CrCo3 (Pm-3m) by r2SCAN (remark: without LO-TO splitting) => highest optical phonon frequency at Γ 272 cm^-1